Simulation summary

When an O atom (neighbours Ga at 1.84 Å (which has 4 O), In at 2.11 Å (5 O), In at 2.12 Å (4 O); 2.98 Å from the defect) at an O vacancy (charge +2; the missing O was bonded to 2 In and 2 Zn; nearest metals Zn at 2.3 Å, In at 2.5 Å, Zn at 3.1 Å, Ga at 3.3 Å and In at 3.3 Å) in low-density amorphous InGaZnO4 (5.24 g/cm³) is calculated with r2SCAN with a full core hole (remark: such values missed their lab check; a learned potential made the glass), the O K-edge NEXAFS onset shift referenced to the same atom without the defect is -0.20 eV and the O K-edge XAS centroid shift vs. the same atom in the defect-free structure is -0.03 eV.